{"compound": "MgZnV2O6", "space_group": "Amm2", "method": "GGA-PBEsol", "mean Zn–neighbor distance (5 nearest neighbors) [Å]": 2.035}